Calculated properties

Q: What does HSE06 hybrid DFT give for a Ga-on-N antisite defect in hexagonal GaN (charge +1, spin 3/2, about C3v symmetry, nucleus: Ga with 3 N at 1.92 Å and 1 Ga at 2.33 Å, 2.33 Å from the atom with the most spin, mean of 3 alike) (remark: the isotropic part lacks core polarization)?
A: The A_iso(⁶⁹Ga) is 116 MHz and the ⁶⁹Ga anisotropic hyperfine parameter b (A∥ = a + 2b) is 25.0 MHz.